Calculated properties

HSE06 on r2SCAN geometries gives an H atom (neighbours Ga at 1.59 Å (which has 4 O), Zn at 1.91 Å (3 O); nearest O at 2.76 and 2.84 Å) at an O vacancy holding two H (charge 0; as two H on metals; the missing O was bonded to 2 Ga and 1 Zn; nearest metals Ga at 1.9 Å, Zn at 2.1 Å, Ga at 2.2 Å, In at 3.4 Å and Ga at 3.7 Å) in reduced-density amorphous InGaZnO₄ (ρ = 5.24 g cm⁻³) (remark: such values missed their lab check, which had only other elements; a learned potential made the glass) a quadrupole coupling C_Q of ²H of 0.087 MHz and a field-gradient asymmetry η of 0.09. ωB97X-D3(BJ) gives gaseous MoO(Si(OSiH3)3)F3 a dipole moment of 1.02 D. rev-vdW-DF2//r2SCAN+rVV10 predicts that the reaction N-GaMe2* + NH3 → N-GaMe(NH2)* + CH4 (co-reactant's ligand exchange; following N-H* + GaMe3 → N-GaMe2* + CH4; the grafted Ga is bonded to one N and one NH2 of the surface) on GaN(101̄0) passivated with NH₂ on Ga and H on N, one on each top-layer atom (0.99 nm² cell) (remark: not checked against measurements) has an adsorption energy before reaction (negative if bound) of -0.42 eV, a reaction energy (from the separated reactants to the separated products) of -0.15 eV, a reaction energy (from the separated reactants to the separated products, at the best site found) of -0.73 eV, a reaction energy (from the separated reactants to the adsorbed products, before desorption) of -0.35 eV and a desorption energy of the gaseous product of 0.20 eV. rev-vdW-DF2//r2SCAN+rVV10 predicts that the reaction [C4H9S]* + HfI4 → I* + [C4H9S]HfI3 at a full inhibitor layer of butanethiol (bound by BuSH + OH* → C4H9S* + H2O; 3.3 per nm²) on amorphous HfO₂ with 6.7×10¹⁴ OH/cm² (1.19 nm² cell) (remark: not checked against measurements; in the adsorbed product the ligand only bridges to the surface; one patch of a glass that a learned potential made) has a reaction energy (from the separated reactants to the adsorbed products) of -0.73 eV. HSE gives tetragonal (P42/nmc) HfO2 with Sc on 6.25% of the cation sites and F on 3.12% of the anion sites (stress-free, one quasi-random Hf30Sc2O62F2 cell) (remark: not checked against measurements) a calculated band gap (counting any defect levels) of 6.37 eV. RPBE//rev-vdW-DF2 gives the surface reaction SiF₂N(CH₃)₂* → SiFN(CH₃)₂* + F* on the Si-terminated PtSi(011) surface (axes b < a < c) (remark: not checked against measurements) a reaction energy (each species adsorbed separately) of -0.08 eV. r²SCAN predicts that F trapped at a vacancy in Rh (Fm-3m) (F next to 9 Rh) (remark: rough, from a coarse k-mesh) has a relaxation volume of -0.6 Å³. rev-vdW-DF2//r2SCAN+rVV10 predicts that the etch step (*Si)SiCl3 + Cl2(g) → *SiCl + SiCl4(g) (Cl2 breaking the last Si-Si back bond; once the site has reacted with 2 HCl) on Si(111), with one H on each top Si atom (1.15 nm² cell) (remark: not checked against measurements) has a reaction energy (from the separated reactants to the separated products) of -3.18 eV. r2SCAN+rVV10 on r2SCAN geometries gives an interstitial Sr atom in OSG (SiCOH) with two methyl groups per three Si atoms (charge +1, Fermi level at mid-gap, mean over cells' lowest sites) (remark: not checked against measurements; the glass is a bond-switching model) a solution energy (against bulk Sr) of -0.66 eV and a solution energy (against a free Sr atom) of -2.64 eV. ωB97M-V/SMD//B3LYP-D4 with 12 explicit outer waters plus a DLPNO-CCSD(T) correction found without them gives the aqueous equilibrium [Pt(H2O)4]²⁺ ⇌ [Pt(OH)(H2O)3]⁺ + H⁺ (remark: the same calculation in ωB97M-V/SMD missed its lab check; the method's mean absolute error on like measurements is 1.9 log units) a pKa at 25 °C of 1.3. transition-state theory on optB88-vdW//r2SCAN+rVV10 predicts that the reaction RuO4 → RuO3* + O* at a full inhibitor layer of acetylacetone (enol) (bound by Hacac → C5H7O2* + ½ H2; 2.7 per nm²) on bare Cu(111) surface (1.48 nm² cell, gas at 10 Pa) (remark: not checked against measurements; the inhibitors move aside, over an unknown barrier; with estimated vibrations) has a Arrhenius activation energy of the reaction from the adsorbed state (250 °C) of 0.76 eV, a log10 of the rate constant of the reaction from the adsorbed state in s⁻¹ (250 °C) of 5.9, a log10 of the reverse rate constant in s⁻¹ (250 °C) of 11.4 and a log10 of the forward rate per site in s⁻¹, ignoring the reverse reaction (250 °C) of 4.2. LDA on r2SCAN+rVV10 geometries gives wurtzite AlN with an aluminum vacancy at a 180° domain wall on the (101̄0) plane (the zigzag inversion boundary IDB*, charge -3, one defect per 185 Å² of wall) (remark: not checked against measurements; uncorrected for its images' field, which can attract the wall) a binding energy to the wall (positive if they attract) of 0.708 eV and a size of its energy difference between the two domains of 0.000 eV. HSE06 on r2SCAN+rVV10 geometries gives monolayer WS2 on a polar monolayer of α-In2Se3-type Al2Se3 (2×2 on √3×√3 cells, rotated by 30°, the polar layer strained to fit, the polar layer's dipole towards WS2, which lies on its fourfold side) (remark: not checked against measurements) a valence band maximum relative to the vacuum above (at 0.29 of the way from Γ to K in the supercell's folded zone) of -4.922 eV, a share of the valence band maximum on layer 1 from the bottom of 100 %, a share of the valence band maximum on layer 2 from the bottom of 0.00 %, a conduction band minimum relative to the vacuum above (at K in the supercell's folded zone) of -3.797 eV, a share of the conduction band minimum on layer 1 from the bottom of 0.00 % and a share of the conduction band minimum on layer 2 from the bottom of 100 %. r2SCAN+rVV10 predicts that tetragonal P42/nmc ZrO₂ with Ca substituting 6.25% of the cation sites and charge-compensating vacancies on 3.12% of the O sites (clamped to the polar phase's (111) plane at -2% biaxial strain, in its own lowest orientation, one quasi-random Zr30Ca2O62 cell) (remark: this method missed its lab check; the tetragonal cell is distorted, and is tetragonal only on average) has a mean static permittivity (at fixed strain) of 33.9, a static permittivity normal to the film (at fixed strain, with its fourfold axis at about 55° to the film's normal) of 37.2, a lowest principal static permittivity (at fixed strain) of 25.1, a middle principal static permittivity (at fixed strain) of 34.2 and a highest principal static permittivity (at fixed strain) of 42.5. r2SCAN on r2SCAN+rVV10 cells gives phosphosilicate glass with one P to eight Si (remark: the glass is a bond-switching model) a static dielectric constant of 4.00 and an electronic dielectric constant of 2.19. ωB97M-V/SMD//B3LYP-D4 with no outer waters predicts that the aqueous conversion of [In(C2H3O2)(OH)(H2O)4]⁺ (octahedral, singlet, ligand bound by 1 carboxyl O) to [In(C2H3O2)(OH)(H2O)3]⁺ (octahedral, singlet, ligand bound by 2 carboxyl O) (balanced by liquid water; ligand, in any protonation state: acetate) (remark: not checked against measurements) has a standard Gibbs energy change at 25 °C of -5.4 kJ/mol. r2SCAN+rVV10 predicts that the reaction H2S(g) → SH* + H* (dissociative adsorption) at the two atoms of one dimer (bare As and bare As) on clean GaAs(001)-c(4×4)β surface (the dimer is the middle one of its block, 1.28 nm² cell) has a S-As distance at the transition state (a bond that the reaction forms) of 2.68 Å, a H-As distance at the transition state (a bond that the reaction forms) of 1.58 Å, a S-H distance at the transition state (a bond that the reaction breaks) of 2.11 Å and a lower bound on the transition state's imaginary frequency of 572 cm-1. r2SCAN with HSE06 band edges gives B on O's site in alpha-Al2O3 (R-3c) (remark: the host's gap may be too narrow) a transition level above valence band (0/-1) of 5.14 eV, a transition level below conduction band (0/-1) of 2.97 eV, a transition level above valence band (-1/-2) of 6.26 eV and a transition level below conduction band (-1/-2) of 1.85 eV. B3LYP-D4/C-PCM gives the first transition state in the aqueous cleavage of the Si-O bond of Si(OSiH3)2(CH3)-OSiH3 (a cluster model of a low-k organosilicate) by water (helped by ethylenediamine) (3 further explicit waters, etchant at 1 mol/L, associative path; at this point: Si-O forms and H transfer) a Si-O distance (bond to the leaving group) of 1.695 Å, a magnitude of the imaginary frequency of 625 cm-1, a Si-O distance (forming bond) of 1.908 Å and an angle between the forming bond and the bond to the leaving group of 86 degrees. HSE gives substitutional fluorine on the antimony site in AlSb a distance from the F atom to its nearest neighbour, Al (charge +2) of 1.92 Å, a displacement of the F atom from the lattice site (charge +2) of 1.12 Å, a distance from the F atom to its nearest neighbour, Al (charge 0) of 1.90 Å, a displacement of the F atom from the lattice site (charge 0) of 1.37 Å, a distance from the F atom to its nearest neighbour, Al (charge -2) of 1.80 Å and a displacement of the F atom from the lattice site (charge -2) of 1.33 Å. r2SCAN on r2SCAN+rVV10 geometries gives the reaction Si-O + H2O → Si-OH + H-O of one molecule with one Si-O bond in amorphous CaMgSi₂O₆ network (at one 1.61 Å bond picked for a low transition state, with the attacked Si bonded to 4 O, and the leaving O to 1 Si and 3 Ca at angles of 94°, 105° and 136° to the bond) (remark: not checked against measurements; a learned potential made the glass; other bonds change too; the search is unsure in glasses with a metal) an energy of the molecule beside the bond before it reacts (relative to the free gas and the empty glass) of -0.59 eV. r2SCAN+rVV10 gives a regular Zn-O bond near the interface of amorphous HfO2 on amorphous InGaZn4O7 (1.9 Å into the amorphous InGaZn4O7 from interface 2, total charge 0, reaction: Zn-O + H2 → Zn-H + H-O) (remark: one path at one site in one model; may include a change elsewhere in the stack; not checked against measurements) a forward barrier of 0.76 eV, a reverse barrier of 0.17 eV and a reaction energy (final less initial state) of 0.59 eV. scalar-relativistic r2SCAN gives the helium–rhenium neutral-atom pair in isolation (lowest electronic state found, relative to the separate atoms) (remark: not checked against measurements) an interaction energy (0.35 Å apart) of 681.6 eV, an interaction energy (0.4 Å apart) of 482.2 eV, an interaction energy (0.45 Å apart) of 347.8 eV and an interaction energy (0.5 Å apart) of 254.9 eV. RPBE//rev-vdW-DF2 gives COOH adsorbed on Ir(111) precovered with 11.6 F per nm² (1.03 nm² cell) (remark: the same calculation in rev-vdW-DF2 missed its lab check on clean surfaces) a formation energy (against H2O(g), CH4(g) and H2(g)) of 1.59 eV and a change in adsorption energy from the clean surface (positive if weaker) of -0.31 eV. ωB97M-V/C-PCM//B3LYP-D4 predicts that the cleavage of the Ge–H bond in the Ge(SiH₃)₂(OH)–H cluster model of SiGe by OH⁻ in aqueous solution (3 further explicit waters, etchant at 1 mol/L, a second alternative to the lowest path found, direct path with no adduct) (remark: this method missed its lab check; ωB97M-V's barriers for Ge and SiGe are far above those from measured etch rates) has a Gibbs energy barrier at 25 °C (largest rise from the reactants or any minimum reached first) of 108.0 kJ/mol. RPBE//r2SCAN+rVV10 predicts that the etch step *TiF2 + *F → TiF3(g) (the Ti is an adatom, and takes F from the terrace) on Ti(0001) at a terrace loading of 3.4 F/nm² (1.19 nm² cell) (remark: not checked against measurements; its electronic state is in doubt; r2SCAN+rVV10's magnetism here may be an artefact) has a reaction energy (to the adsorbed products, before desorption) of 0.54 eV and a reaction energy (to the adsorbed product in its lowest form found) of 0.14 eV. ωB97X-D3(BJ) predicts that gaseous BF2I⁺ (doublet, cation of: difluoroiodoborane) has a zero-point energy of 0.267 eV. scalar-relativistic r2SCAN predicts that the titanium–zirconium neutral-atom pair in isolation (lowest electronic state found) has a highest occupied orbital energy (0.25 Å apart) of -4.26 eV, a highest occupied orbital energy (0.3 Å apart) of -4.69 eV, a highest occupied orbital energy (0.35 Å apart) of -4.99 eV, a highest occupied orbital energy (0.4 Å apart) of -4.66 eV, a highest occupied orbital energy (0.45 Å apart) of -4.83 eV and a highest occupied orbital energy (0.5 Å apart) of -4.83 eV. a mean-field microkinetic model on r2SCAN+rVV10//rev-vdW-DF2 (worse than guessing on published processes) gives thermal ALD of Al3Ti on Al-terminated Al3Ti(110) from Ti(CH3CH(CH3)O)4, then Al(CH3)3, then H2 (doses: 10 Pa for 2 s then 100 Pa for 10 s then 100 Pa for 10 s, with 5 s purges) (remark: this model missed its lab check; the model has no sink for the precursor's carbon, so any that stays limits growth; saturation is unsure, as dense layers rebuild the surface; no growth of Al3Ti, with solid Al2O3 favoured; that may be false, as this functional puts deposition too far uphill; the co-reactant alone keeps depositing its own metal) a net Al growth per cycle (300 °C) of 0.76 atoms/nm² and a net Ti growth per cycle (300 °C) of 0.00 atoms/nm². B2GP-PLYP-D3(BJ)//ωB97X-D3(BJ) predicts that the gas-phase dissociation HfCl3(dmp) → HfCl3 + dmp (dmp: 3-dimethylaminopropyl) (remark: not checked against measurements) has a bond dissociation energy at 0 K of 4.29 eV. r2SCAN + harmonic transition-state theory predicts that an N DB with two Si back bonds near the Si₃N₄/(001) Si interface (3.3 Å into the amorphous Si3N4 from interface 1, total charge 0, reaction: N-H + H′2 → N-H′ + HH′) (remark: one path at one site in one model; only H's modes are counted; no tunnelling; not checked against measurements) has a kinetic isotope effect on the forward rate, hydrogen over deuterium (at 125 °C) of 4.0, a kinetic isotope effect on the forward rate, hydrogen over deuterium (at 400 °C) of 2.7, a kinetic isotope effect on the reverse rate, hydrogen over deuterium (at 125 °C) of 3.5 and a kinetic isotope effect on the reverse rate, hydrogen over deuterium (at 400 °C) of 2.6. HSE06 on r2SCAN geometries gives a Zn atom (bonded to 4 O at 1.90 to 2.24 Å) in non-crystalline In–Ga–Zn oxide with [In]:[Ga]:[Zn] = 4:2:3 (defect-free, quenched sample 6) (remark: such values missed their lab check; a learned potential made the glass; the sign means little, as η is near 1) a quadrupole coupling C_Q of ⁶⁷Zn of 31.1 MHz.